Compound & Space group & Case & Theory & Result \\
\hline
platinum pernitride (PtN2) & - & (001) thin film, ~12 Å thick, outermost N replaced by P & DFT (r2SCAN) & density of electronic states g(E) within roughly 0.2 eV on either side of the Fermi level 0.325 states/eV per atom \\
TlNiGaF6 & P312 & neutral lithium in an interstitial position, 27 atoms per supercell & AM05 & total spin magnetic moment of the cell 5 μ_B; highest spin moment of any atom 1.440 μ_B \\